Simulation summary

According to PBEsol+D3(BJ), Cu2SiS2Se (Imm2) (remark: doubtful) has a hole eff. mass (directional harmonic avg.) of 1.121 mₑ.